Calculated properties

Ca3SbBO3 (space group P6_3/mmc) by r²SCAN with HSE06 band edges (remark: only lower bounds) -> p-type pinning level above the valence band edge -0.26 eV, n-type doping limit below the CBM 0.60 eV
GaCuSeS (space group I2_12_12_1) by r²SCAN with HSE06 band edges -> p-type pinning level above the valence band edge -0.25 eV, n-type doping limit below the CBM 0.58 eV
α-V2Mg2O7 by r²SCAN with HSE06 band edges (remark: only lower bounds) -> p-type pinning level above the valence band edge 1.50 eV, n-type doping limit below the CBM 0.42 eV
2H-InCuO2 (space group P6_3/mmc) by r²SCAN with HSE06 band edges -> p-type pinning level above the valence band edge -0.35 eV, n-type doping limit below the CBM -0.21 eV